Computed values

monoclinic ZrO₂ (space group P2₁/c), Nb incorporated on the Zr sublattice adjacent to an O vacancy, charge +2, spin 1/2, on the O site with 3 Zr at a mean 2.09 Å, about C1 symmetry, nucleus: Zr with 6 O at 2.04 to 2.24 Å, 3.57 Å from the atom with the most spin by r2SCAN on HSE06 geometries (remark: not checked against measurements) -> ⁹¹Zr quadrupole coupling constant C_Q -47.8 MHz
ordered Hf₀.₅Zr₀.₅O₂ (space group Pc), Al incorporated on the Zr sublattice adjacent to N incorporated on the O sublattice, polar orthorhombic phase, Hf and Zr in alternate (001) planes, charge +1, spin 1/2, on the O site with 1 Hf and 2 Zr at a mean 2.11 Å, about C1 symmetry, nucleus: Zr with 7 O at 2.09 to 2.31 Å, 3.13 Å from the atom with the most spin by HSE06 hybrid DFT -> ⁹¹Zr quadrupole coupling constant C_Q 23.6 MHz, asymmetry parameter η 0.31, net spin within the atom's Voronoi cell 0.008 electrons, PAW-sphere s spin population of the atom 0.002 electrons, atomic p spin population ρ_p (PAW sphere) 0.001 electrons, integrated d spin density inside the atomic PAW sphere 0.005 electrons